At the HSE06 level, beta-gallium oxide hydroxide (Pmn2₁) (temperature: 300) shows a lattice thermal conductivity along c at 300 K by the Boltzmann equation in HSE06 of 8.67 W/(m K). At the HSE06 level, orthorhombic Mg₂GaPN₄ (Pmn2₁) (temperature: 300) shows a lattice thermal conductivity along c at 300 K by the Boltzmann equation in HSE06 of 51.74 W/(m K). According to HSE06, monoclinic In₂AlP₃ (Cc) (temperature: 300) has a lattice thermal conductivity along c at 300 K by the Boltzmann equation in HSE06 of 29.55 W/(m K). According to HSE06, zinc-blende CdTe (F-43m) (temperature: 300) has a lattice thermal conductivity along c at 300 K by the Boltzmann equation in HSE06 of 6.83 W/(m K). When it is measured, the thermal conductivity is 0.0628 W/(cm K) (zincblende, approximate).